{"formula": "Cu2MgTiSTe3", "sg": "#8", "xc": "hybrid DFT (HSE06)", "computed band gap [eV]": 1.22}
{"formula": "Au3In2Bi2", "sg": "#12", "case": "(110) surface, film thickness 12.2 Å", "xc": "hybrid DFT (HSE06)", "computed band gap [eV]": 0.00}
{"formula": "Sc5Ru4In", "sg": "#123", "case": "(101) surface, film thickness 12.6 Å", "xc": "DFT (r2SCAN)", "computed band gap [eV]": 0.00}
{"formula": "YbNiAl", "sg": "#189", "case": "(10-10) surface, film thickness 17.1 Å", "xc": "HSEsol", "computed band gap [eV]": 0.00}
{"formula": "RhPd8", "sg": "I4/mmm", "case": "(110) surface, 17.4 Å film", "xc": "hybrid DFT (HSE06)", "computed band gap [eV]": 0.00}
{"formula": "MgCu2Se2", "case": "thin (11-20)-oriented layer, roughly 8 angstroms thick, using the ordered phase's crystallographic axes", "xc": "hybrid DFT (HSE06)", "computed band gap [eV]": 1.75}
{"formula": "Mn6Co5Pt", "sg": "#71", "case": "(001) surface, film thickness 18.2 Å", "xc": "HISS", "computed band gap [eV]": 0.00}
{"formula": "Mg4Se3O", "sg": "#221", "xc": "ωB97X", "computed band gap [eV]": 7.10}
{"formula": "WRu2Ga", "sg": "P4/mmm", "case": "(110) surface, 8.4 Å film", "xc": "DFT (LDA)", "computed band gap [eV]": 0.00}
{"formula": "Sc2Ni6Si", "sg": "#164", "case": "(0001) surface, film thickness 10.6 Å", "xc": "hybrid DFT (HSE06)", "computed band gap [eV]": 0.00}
{"formula": "Hf3SnS8", "sg": "#10", "xc": "HISS", "computed band gap [eV]": 1.73}
{"formula": "Ni3AgSn2Bi", "sg": "Cm", "case": "(010) surface, 10.4 Å film", "xc": "hybrid DFT (HSE06)", "computed band gap [eV]": 0.00}
{"formula": "RbK2OsO4", "sg": "#119", "case": "(100) surface, film thickness 12.7 Å", "xc": "DFT-PBEsol", "computed band gap [eV]": 0.00}
{"formula": "Ti5Ge", "sg": "#65", "xc": "hybrid DFT (HSE06)", "computed band gap [eV]": 0.00}
{"formula": "Mo2VSe6", "sg": "#8", "xc": "rev-vdW-DF2", "computed band gap [eV]": 0.00}
{"formula": "AuInSb", "sg": "#156", "case": "(11-20) surface, film thickness 12.2 Å", "xc": "hybrid DFT (HSE06)", "computed band gap [eV]": 0.00}
{"formula": "Hf2ZrTiGe4O16", "sg": "Pmm2", "xc": "TASK", "computed band gap [eV]": 2.73}
{"formula": "MgCd3O4", "sg": "#65", "xc": "SCAN0", "computed band gap [eV]": 2.32}
{"formula": "TiTaCu", "sg": "#129", "case": "(100) surface, film thickness 6.4 Å", "xc": "hybrid DFT (HSE06)", "computed band gap [eV]": 0.00}
{"formula": "FrTlCl3", "sg": "Fm-3m", "case": "(110) surface, 15.6 Å film", "xc": "HISS", "computed band gap [eV]": 2.56}
{"formula": "AmCl3", "sg": "P63/m", "case": "(0001) surface, 4.1 Å film", "xc": "hybrid DFT (HSE06)", "remark": "doubtful", "computed band gap [eV]": 2.66}
{"formula": "MgNi2In", "case": "thin (10-10)-oriented layer, film thickness ~11 Å, plane indexed on the ordered lattice, Al replacing the outermost In atoms", "xc": "hybrid DFT (HSE06)", "computed band gap [eV]": 0.00}
{"formula": "V2CuPtPd12", "sg": "I4/mmm", "xc": "hybrid DFT (HSE06)", "computed band gap [eV]": 0.00}
{"formula": "Li4SSe", "sg": "#123", "case": "(101) surface, film thickness 13.4 Å", "xc": "hybrid DFT (HSE06)", "computed band gap [eV]": 4.14}
{"formula": "CaMg2Y3", "sg": "#123", "xc": "SG4", "computed band gap [eV]": 0.00}
{"formula": "Ru2GeSn", "sg": "P4/mmm", "case": "(110) surface, 8.7 Å film", "xc": "hybrid DFT (HSE06)", "computed band gap [eV]": 0.00}
{"formula": "SiAsS", "sg": "#2", "case": "two-dimensional crystal, layer count 4", "xc": "HLE17", "remark": "doubtful: the cell may not be fully relaxed", "computed band gap [eV]": 1.93}
{"formula": "ZrTi2VN4", "sg": "#166", "case": "(11-20) surface, film thickness 6.0 Å", "xc": "DFT-PBEsol", "computed band gap [eV]": 0.00}
{"formula": "Y5NiAu4", "sg": "#123", "case": "(101) surface, film thickness 13.8 Å", "xc": "hybrid DFT (HSE06)", "computed band gap [eV]": 0.00}
{"formula": "Sc3Ru2Pt", "sg": "#123", "xc": "HSEsol", "computed band gap [eV]": 0.00}
{"formula": "Hf2ZnN", "case": "thin (11-20)-oriented layer, film thickness ~10 Å, plane indexed on the ordered lattice, Mn replacing the outermost Zn atoms", "xc": "DFT-PBEsol", "computed band gap [eV]": 0.00}
{"formula": "Sr2AlO4", "sg": "#139", "xc": "DFT-PBEsol", "computed band gap [eV]": 0.00}